First-principles data

r2SCAN+U predicts that EuZnSn [Pnma] has a Curie Weiss temperature of 24 K.
DD-RSH-CAM predicts that a H interstitial (H<sub>i</sub>) in InAlSb<sub>2</sub> [P-4m2, tetragonal] has a transition level above valence band (+1/-1) of 0.51 eV and a transition level below conduction band (+1/-1) of 0.83 eV.
DFT-r2SCAN gives the 193Ir Mössbauer spectrum of RhIrPt2 [R3m] a quadrupole splitting (Ir) of 0.67 mm/s, a field gradient Vzz (Ir) of 4.35 ×10²¹ V/m² and a field gradient's asymmetry (Ir) of 0.00.
r2SCAN + spin-orbit coupling gives Mn4AuGeN2 [P-6m2] a magnetic anisotropy constant of 1.77 MJ/m³ and a magnetic anisotropy energy of 0.28 meV per magnetic atom.
DFT-r2SCAN predicts that Sr<sub>4</sub>PtAu [P4/mmm, tetragonal] has a field gradient Vzz (Pt) of 0.54 ×10²¹ V/m² and a field gradient's asymmetry (Pt) of 0.00.
DFT-r2SCAN gives Zr<sub>3</sub>Co<sub>2</sub>AuAl<sub>3</sub> [P-62m, hexagonal] a Curie Weiss temperature of -115 K and a slowest magnon speed of 65 km/s.
r2SCAN+U predicts that CsVOF<sub>3</sub> [Pbam, orthorhombic] (at a temperature of 300 K) has a four phonon percent of heat carrying phonons scattering of 10 and a tunnelling percent of conductivity of 19.
DFT-r2SCAN predicts that a-Al<sub>0.8</sub>Be<sub>0.2</sub>O<sub>1.4</sub> on a 4H-SiC substrate (remark: a learned potential made the glass) has an insulator density of 2.856 g/cm³ and an insulator's optical permittivity of 2.664.
r2SCAN + spin-orbit coupling gives Bi<sub>2</sub>Ge<sub>3</sub>Te<sub>6</sub> [R-3m, rhombohedral] (remark: The undoped crystal's own electrons and holes change the coefficient by 10 μV/K or more up to 10¹⁸ per cm³ at 300 K, up to 10²⁰ at 600 K and up to 10²⁰ at 900 K, and the second set's often at heavier doping and lower temperature too. Those values hang on the gap, and on giving electrons and holes the same relaxation time. r2SCAN usually makes a gap too narrow. HSE06 gives these bands a gap of 0.19 eV) a undoped conductivity over relaxation time (c, 300 K) of 0.084 ×10¹⁸ per Ω m s, a undoped conductivity over relaxation time (c, 600 K) of 0.97 ×10¹⁸ per Ω m s and a undoped conductivity over relaxation time (c, 900 K) of 2.5 ×10¹⁸ per Ω m s.
r2SCAN + spin-orbit coupling predicts that MnRhGe [P6<sub>3</sub>/mmc, hexagonal] has an orbital moments (spins along c, Mn) of 0.016 μB and an orbital moments (spins along a, Mn) of 0.012 μB.
r2SCAN+U gives AgMo(SO<sub>4</sub>)<sub>2</sub> [C2/m, monoclinic] a hole mass (at 11° from c) of 4.6 m_e, a hole mass (along b) of 11 m_e and a hole mass (at 11° from the normal to the bc plane) of 19 m_e.
DFT-r2SCAN gives Sr2Pd3AuGe4 [P-4m2] a field gradient Vzz (Au) of 7.27 ×10²¹ V/m² and a field gradient's asymmetry (Au) of 0.00.
r2SCAN+rVV10 predicts that CuAuTe [C2/m, monoclinic] has a quadrupole coupling size (Au) of 195 MHz and a highest NQR line (Au) of 105 MHz.
DFT-r2SCAN gives the 197Au Mössbauer spectrum of Ba10Ag4Au [R-3m] a quadrupole splitting (Au) of 0.70 mm/s, a field gradient Vzz (Au) of 6.57 ×10²¹ V/m² and a field gradient's asymmetry (Au) of 0.00.
DFT-r2SCAN gives the 197Au Mössbauer effect in MgPtAu<sub>2</sub> [P4/mmm, tetragonal] a quadrupole splitting (Au) of 1.76 mm/s, a field gradient Vzz (Au) of 15.4 ×10²¹ V/m² and a field gradient's asymmetry (Au) of 0.70.
r2SCAN + spin-orbit coupling gives SrFe<sub>2</sub>AsN [Cmcm, orthorhombic] an orbital moments (spins along b, Fe) of 0.078 μB and an orbital moments (spins along a, Fe) of 0.042 μB.
r2SCAN+rVV10 gives Cs8Br4Cl3 [C2/m] an electrons per atom (filled shells, Cs 5p) of 6.0, a band centre from the valence band top (filled shells, Cs 5p) of -10.51 eV, an electrons per atom (filled shells, Br 4p) of 5.8, a band centre from the valence band top (filled shells, Br 4p) of -4.57 eV, an electrons per atom (filled shells, Cl 3p) of 5.8 and a band centre from the valence band top (filled shells, Cl 3p) of -4.79 eV.
DFT-r2SCAN gives the 197Au Mössbauer effect in Sr<sub>2</sub>Ag<sub>4</sub>AuZn<sub>3</sub> [P-4m2, tetragonal] a quadrupole splitting (Au) of 0.90 mm/s, a field gradient Vzz (Au) of 8.45 ×10²¹ V/m² and a field gradient's asymmetry (Au) of 0.00.
r2SCAN+rVV10 predicts that Ba<sub>2</sub>Cu<sub>2</sub>Si [R-3m, rhombohedral] has a net moment of 0.00 μB/atom.
r2SCAN + spin-orbit coupling predicts that NiFeTe<sub>2</sub> [P-4m2, tetragonal] has a magnetic anisotropy constant of -0.21 MJ/m³ and a magnetic anisotropy energy of -0.12 meV per magnetic atom.
DFT-r2SCAN predicts that CaScIr [P4/nmm, tetragonal] has a field gradient Vzz (Ir) of 2.32 ×10²¹ V/m², a field gradient's asymmetry (Ir) of 0.00, a quadrupole coupling size (Ir) of 45.7 MHz and a highest NQR line (Ir) of 22.8 MHz.
DFT-r2SCAN predicts that Sc6AuGa5 [Cmmm] has a field gradient Vzz (Au) of 1.02 ×10²¹ V/m², a field gradient's asymmetry (Au) of 0.89, a quadrupole coupling size (Au) of 13.4 MHz and a highest NQR line (Au) of 7.56 MHz.
r2SCAN + spin-orbit coupling predicts that Hf<sub>4</sub>Co<sub>2</sub>IrCu [R-3m, rhombohedral] has an orbital moments (spins along c, Ir) of 0.033 μB and an orbital moments (spins along a, Ir) of 0.032 μB.
DFT-r2SCAN predicts that YCu<sub>2</sub>O<sub>4</sub> [I4<sub>1</sub>/a, tetragonal] has a Neel temperature of 26 K, a mean field temperature of 38 K, a Curie Weiss temperature of 13 K, a fastest magnon speed of 7.0 km/s and a slowest magnon speed of 4.0 km/s.